Simulation summary

Rh1 Ti2 V3 [R$\bar{3}$m, no. 166] (in the Hf$_2$V$_3$Rh lattice) was studied in SevenNet-0 (machine-learned potential), where its G$_{Hill}$ equals 21.89 GPa, its polycrystalline Young's modulus (Hill) equals 61.67 GPa, its elastic tensor component C$_{11}$ equals 135.9 GPa, its elastic tensor component C$_{12}$ equals 96.33 GPa, its elastic tensor component C$_{13}$ equals 91.64 GPa and its elastic tensor component C$_{33}$ equals 195.1 GPa.
Within SCAN, V3Mo3Si2 [R32] is found to have an electronic density of states near the Fermi level (within about 0.2 eV) of 0.391 states/eV per atom.
Within DFT-HSE06, Ni1 Pt2 Si3 [R3m, no. 160] (-3% (11$\bar{2}$0) biaxial strain) is found to have a volume of 15 Å3/atom.
Ga2 Mg1 N4 Sn1 [Pmm2, no. 25] was studied in TM (remark: doubtful: the cell isn't fully relaxed), where its volume equals 12 Å3/atom.
Within DFT-PBEsol, ScHOSe [P21/m] (on the lattice of LuHOSe) is found to have a theoretical electronic band gap of 1.4 eV.
As measured, Mo1 Si2 (I4/mmm) has a density of 6.2 g/cm³ (ceramic, true density). Within DFT-r2SCAN, Mo1 Si2 [Cmcm, no. 63] is found to have a mass density of 6.201 g/cm3, an average nearest-neighbor distance of 2.580 angstrom, a lattice parameter a of 3.216 angstrom, a b of 12.36 angstrom, a lattice constant c of 4.101 angstrom and an average nearest-neighbor distance at the 10-coordinate Mo site of 2.621 angstrom.
Au5 Fe1 Pd1 Pt1 [Pmm2, no. 25] was studied in MS-PBEl (remark: not the ground state), where its electronic density of states near the Fermi level (within about 0.2 eV) equals 0.488 states/eV per atom, its spin polarization ratio near the Fermi energy equals -31.64 % and its maximum local spin moment equals 3.308 Bohr magnetons.
Within DFT-HSE06, Al3 Co1 Nb2 [R$\bar{3}$m, no. 166] is found to have a ΔH$_f$ of -0.4 eV per atom.
Within PET-OMAD-S (machine-learned potential), Al3 In2 N7 Sc2 [I4/mmm, no. 139] (+1.5% (001) biaxial strain) is found to have a volume of 11 Å3/atom.
Within r²SCAN+rVV10, pyrite PtN$_2$ (ε$_{biax}$ = -1.5% in the (111) plane, all other strains zero) is found to have a harmonic average of the effective mass of holes over crystal directions of 0.280 m_e, an energy relative to the unstrained structure of 10.58 meV atom⁻¹ and a mean in-plane stress σ$_∥$ (positive = tensile) of -12.28 GPa.
Within EAM (force field), Fe4PtPd [F-43m] (remark: without LO-TO splitting) is found to have an ω$_{max}$(Γ) of 483 cm^-1.
S1 Ta6 Te3 [Amm2, no. 38] was studied in r²SCAN+rVV10 (remark: doubtful), where its electronic density of states near the Fermi level (within about 0.2 eV) equals 0.607 states/eV per atom.
Al2 B1 In2 P5 [Cm, no. 8] was studied in DFT-r2SCAN, where its volume equals 20 Å3/atom.
Within DFT-HSE06, Cu1 Hf1 Pd2 [I4/mmm, no. 139] is found to have an electronic density of states near the Fermi level (within about 0.2 eV) of 0.300 states/eV per atom and an avg. Fermi velocity v$_F$ of 6.841 10⁵ m/s.
Within DFT-PBEsol, N4 Si1 Y2 Zn1 [I$\bar{4}$2m, no. 121] (in the ZnY$_2$GeN$_4$ lattice) is found to have an elastic tensor component C$_{33}$ of 153.4 GPa, an elastic tensor component C$_{44}$ of 26.57 GPa, a polycrystalline Poisson's ratio ν (Hill average) of 0.372, a polycrystalline longitudinal elastic wave velocity v$_l$ of 5.650 km/s, an aggregate shear-wave velocity V$_S$ of 2.552 km/s and a θ$_D$^el of 351.2 K.
Within rVV10, C14H8S6 [P21/c] (at 3 GPa) is found to have a lowest ω$_{opt}$(Γ) (< 0 if imaginary) of 18.58 cm^-1.
Within SevenNet-0 (machine-learned potential), La1 Pd4 Zn1 [P$\bar{6}$m2, no. 187] is found to have a θ$_D$^el of 213.4 K.
Hf2 S6 Ti1 [P$\bar{3}$1m, no. 162] was studied in optPBE-vdW, where its ΔH$_f$ equals -1.7 eV per atom.
Within LDA+U, Mg6MnO8 [Fm-3m] is found to have a magnetization M of 0.2 μ_B/atom.
Ca2 Ge3 In1 Ir4 [P$\bar{4}$m2, no. 115] (uniaxial [001] strain of -3.6%) was studied in HISS, where its volume equals 18 Å3/atom.
Within HSE06+D3, Ge1 S1 Se3 Sn1 [P3m1, no. 156] (+0.8% (0001) biaxial strain) is found to have a theoretical electronic band gap of 0.6 eV.
An isolated sheet of Sb3 Sc1 Se4 Te2 (+2% in-plane uniaxial strain perpendicular to the shortest lattice vector) was studied in DFT (LDA), where its harmonic average of the effective mass of holes over crystal directions equals 0.606 m_e.
Within MACE-MPA-0 (machine-learned potential), Mo1 Nb2 V1 [P4/mmm, no. 123] is found to have a lowest ω$_{opt}$(Γ) (< 0 if imaginary) of 121.1 cm^-1.
C1 N3 Nb3 Ti1 [P3m1, no. 156] (uniaxial [11$\bar{2}$0] strain of -1.2%) was studied in DFT-r2SCAN, where its electronic density of states near the Fermi level (within about 0.2 eV) equals 0.414 states/eV per atom, its energy relative to the unstrained structure equals 1.522 meV atom⁻¹ and its uniaxial stress (tension positive) equals -3.631 GPa.
Within DFT-HSE06, TaNbPd4 [Cmmm] (+2% biaxial strain in the (001) plane) is found to have an electronic density of states near the Fermi level (within about 0.2 eV) of 0.358 states/eV per atom, an energy relative to the unstrained structure of 15.97 meV atom⁻¹ and a mean in-plane stress σ$_∥$ (positive = tensile) of 7.684 GPa.
Hf1 S5 Te1 Zr2 [P1, no. 1] (P1-type order, 56% pairs of dissimilar atoms) was studied in PET-OMat-S+D3(BJ) (machine-learned potential), where its ΔH$_f$ equals -1.5 eV per atom.
Within DFT-PBEsol, Ag1 F4 Li3 Sr4 Te4 [I$\bar{4}$2m, no. 121] is found to have a volume of 22 Å3/atom.
Within LAK, Ga1 Mg3 Y4 [P4/mmm, no. 123] is found to have an electronic density of states near the Fermi level (within about 0.2 eV) of 0.786 states/eV per atom.
Within MS0, Mg3 O1 Se2 [Immm, no. 71] is found to have a harmonic average of the effective mass of holes over crystal directions of 0.555 m_e and a median energy of optical excitations of 7.065 eV.
Within DFT-PBEsol, C2 Cu1 K1 N2 [R$\bar{3}$m, no. 166] is found to have an elastic tensor component C$_{44}$ of 0.22 GPa.
Al2 O4 Zn1 [P$\bar{4}$2m, no. 111] (in the CdAl$_2$O$_4$ lattice) was studied in DFT-HSE06, where its theoretical E$_g$^dir equals 4.233 eV.
Ca2MnZnO2SeS [P3m1] was studied in DFT-HSE06, where its mass density equals 3.822 g/cm3, its average nearest-neighbor distance equals 2.159 angstrom, its lattice parameter a equals 3.828 angstrom, its lattice constant c equals 23.52 angstrom and its average nearest-neighbor distance at the 3-coordinate Ca site equals 2.322 angstrom.